DFT results

4H-SiC(000-1) with H on all other sites, reaction NH2* → NH2(g) (desorption of a radical) at a surface C atom, with an H-terminated C neighbour, 0.98 nm² supercell by rev-vdW-DF2//r²SCAN+rVV10 (remark: not checked against measurements) -> desorption energy 3.59 eV
reaction Sc(CH3)Cp2* + H* → ScCp2* + CH4* on Al/Sc-terminated Al3Sc(111) by rev-vdW-DF2 (remark: this method missed its lab check; the barrier may be far too high, as the path may not begin at the reactant's lowest pose) -> activation barrier from the separately adsorbed reactants 1.41 eV
EtOH adsorbed on diamond(100)-(2×1), with one H on each dimer atom, undissociated, 0.99 molecules/nm² by r²SCAN+rVV10 -> shortest nonbonded distance from adsorbate O to surface H 2.49 Å
hydrogen-covered 2×1 silicon (001) surface, band of the wag of SiH2 bonded to two Si (one mode per cell) at the reacting site before the step H* + H* → H2(g) (with both atoms from the first of two neighbouring top atoms that aren't dimerised (SiH-H and GeH-H); each site atom also has an outer H), slab model with a cell area of 2.4 nm² by DFT (PBEsol) -> harmonic wavenumber 617 cm-1
a 5-atom Re cluster on monolayer WSe2, unreacted with the surface by r²SCAN+rVV10 (remark: this method missed its lab check) -> energy of the heaped or upright form less the flat-lying form -2.02 eV
platinum monosilicide [Pnma, #62], freestanding 1.08-nm-thick (010)-oriented thin film, number of atomic layers N = 6 by r2SCAN meta-GGA -> density of states at the Fermi level 0.342 states/(eV atom)
amorphous gallium zinc oxide (Ga:Zn = 1:5 in atomic ratio) with interstitial hydrogen, E_F = E_CBM, μ = ½E(H₂) by HSE06 hybrid DFT (remark: a learned potential made the glass; the activation energy is too high, to judge by measurements) -> standard deviation over samples of the lowest formation energy plus long-range migration barrier (charge +1) 0.08 eV
YPt₂Si₂ (yttrium platinum silicide) [P4/nmm, #129], r2SCAN-relaxed structure by LAK + Boltzmann transport with a constant mean free path (remark: not checked against measurements) -> transverse orbital magnetoresistance Δρ/ρ (averaged over three axes, with field times mean free path at 100 T nm) 2.7 %, transverse orbital magnetoresistance Δρ/ρ (averaged over three axes, with field times mean free path at 1000 T nm) 56 %, longitudinal orbital magnetoresistance Δρ/ρ (averaged over three axes, with field times mean free path at 100 T nm) 1.1 %, longitudinal orbital magnetoresistance Δρ/ρ (averaged over three axes, with field times mean free path at 1000 T nm) 15 %
non-crystalline HfO₂ with 6.7 F atoms per square nanometre, reaction Hf(CH3)2* + F* + CH4(g) → Hf(CH3)3* + HF(g) at a top Hf atom (originally bonded to 5 F and 1 O), in-plane supercell area: 1.19 nm2 by HSE06-D3(BJ)//r²SCAN+rVV10 (remark: not checked against measurements; a state may be metastable; one patch of a glass that a learned potential made; the surface is metastable, as it has a lower form) -> reaction energy of the ligand's uptake 2.58 eV
tetragonal (P42/nmc) phase of ZrO₂ doped with Sr on 3.12% of cation sites, with 1.56% of the O sites vacant for charge compensation, -3% biaxial strain relative to the polar phase's (111) plane, lowest-energy orientation for this phase, one Zr₃₁SrO₆₃ SQS cell by r²SCAN+rVV10 (remark: the tetragonal cell is distorted, and is tetragonal only on average) -> mean Bader charge of Sr 1.59 e, mean Bader charge of Zr 2.68 e, mean Bader charge of O -1.34 e
gas-phase electron-impact dissociative ionization ScCl₃(PH₃) + e⁻ → Cl⁺ + ScCl₂(PH₃) + 2e⁻ by CCSD(T)//ωB97X-D3(BJ) (remark: not checked against measurements) -> thermochemical threshold energy at 0 K 18.41 eV
bare TiN(100) slab, reaction SiMe2(nBu)(NMe2) → C8H20NSi* + H* (by C-H scission, with the H going to the surface's N; SiMe2(nBu)(NMe2) = butyl(dimethylamino)dimethylsilane), 1.16 nm² periodic slab model by optB88-vdW//r²SCAN+rVV10 (remark: r2SCAN+rVV10 missed its lab check on barriers; crowded by its periodic images) -> activation barrier (from the adsorbed state) 1.24 eV, transition-state energy (relative to the separated reactants) -0.27 eV
(111) twin boundary in MnP-type NiSi with interstitial O, one impurity atom per 1.14 nm² by RPBE (remark: not checked against measurements; the cut leaves faces that lie above the crystal's plain ones) -> Rice-Wang change in the work of separation per solute atom (negative if embrittling) (solute at its most stable site on either fracture surface) -1.84 eV
β-phase PbF₂(111), reaction Pb* + 2 F* + Hacac(g) → Pb vacancy + PbF(acac)(g) + HF(g) at a top Pb atom (originally bonded to 7 F), in-plane supercell area: 1.35 nm2 by r²SCAN+rVV10 (remark: this method missed its lab check on which materials etch; the vacancy's form may be peculiar to r2SCAN+rVV10) -> overall reaction energy per atom removed 2.45 eV
RuH(PF₃)₂ adsorbate on Ru/Si-terminated RuSi(110) in the CsCl structure by rev-vdW-DF2 -> net Bader charge on the adsorbate -0.56 e, work function change on adsorption (one adsorbate per 0.97 nm²) 0.31 eV, highest harmonic wavenumber of the adsorbate 1263 cm-1
clean (0001) surface of ruthenium, reaction Ru(PhEt)(Et-chd) → Ru(PhEt)* + Et-chd* (Ru(PhEt)(Et-chd) = (1-ethyl-1,4-cyclohexadiene)(ethylbenzene)ruthenium) at a full inhibitor layer of butanal (bound by butanal → C4H7O* + ½ H2; 3.8 per nm²), less one molecule per cell,, 1.57 nm² periodic slab model by optB88-vdW//r²SCAN+rVV10 (remark: not checked against measurements; from a constrained structure, not a true saddle; the inhibitors move aside, over an unknown barrier) -> transition-state energy (relative to the separated reactants) 0.87 eV, activation barrier (from the adsorbed state) 1.97 eV, shift of the transition-state energy by the inhibitor (inhibited less uninhibited surface, each at its best site) 2.69 eV